DFT results

Within HSE06, a Si dangling bond (backed by three Si) with N in place of the Si near the interface of SiO2 on Si0.75Ge0.25(001) strained to Si (0.8 Å into the Si0.75Ge0.25 from interface 2) (remark: one site in one model; one charge is only metastable; this method missed its lab check) is found to have a trap energy E_T − E_V for the 0/-1 transition, with respect to the Si0.75Ge0.25 valence band of 1.09 eV and a trap energy E_T − E_V for the -1/-2 transition, with respect to the Si0.75Ge0.25 valence band of 1.44 eV.